Calculated properties

We ran B3LYP-D4/C-PCM with no outer waters on aqueous [TaOCl2(OH)3]²⁻ (distorted octahedral, singlet) and found that its shortest bond distance d(Ta–Cl) is 2.560 Å, its longest Ta–Cl bond distance is 2.796 Å, its Ta–O(oxo) bond distance is 1.775 Å and its tantalum–hydroxide bond length is 2.000 Å.